DFT results

r²SCAN0 gives CsKZrF₆ [F4̄3m, no. 216] a computed least direct gap of 10.64 eV and a density of 3.20 g/cm³.
HSE06 predicts that KBePO₄ [P6₃, no. 173] has a computed least direct gap of 7.47 eV.
r²SCANh predicts that Cd₃BeS₄ [P4̄3m, no. 215] has a computed least direct gap of 2.69 eV, a density of 3.41 g/cm³ and an energy above competing phases of 188 meV/atom.
HSE06 gives K2NaScBi2 [Ibam] a computed least direct gap of 1.52 eV.